[r²SCAN0] Sr8CeZr7O24 [No. 2]: formation energy = -3.60 eV/atom
[r2SCAN meta-GGA] ZnTeO4 [No. 13]: formation energy = -1.25 eV/atom
[r2SCAN meta-GGA] BaGa2O4 [P21/c]: formation energy = -2.45 eV/atom
[r2SCAN meta-GGA] Hf36F [P3m1], no spin: formation energy = -0.09 eV/atom